Calculated properties

r2SCAN+U gives Li3Ni3OF7 (R3m) a density of 3.92 g/cm³ and an energy above competing phases of 51 meV/atom.

r2SCAN+U+rVV10 gives Tl2CrBr4 (P4/mmm) a density of 5.46 g/cm³ and an energy above competing phases of 44 meV/atom.

PBEsol gives orthorhombic caesium dihydrogen arsenate a density of 3.63 g/cm³. Experiment gives CsH2AsO4 (I-42d) a density of 3.53 g/cm³ (single crystal).

r2SCAN predicts that H1 N3 O4 S5 (P1) has a density of 2.05 g/cm³, an energy above competing phases of 259 meV/atom and a cohesive energy of 3.60 eV/atom.